Simulation summary

- MgPb3 (space group #221): PBE bulk modulus B0 39 GPa
- ordered Zr0.4Hf0.6N (space group #166): PET-OMat-S (machine-learned potential) bulk modulus B0 246 GPa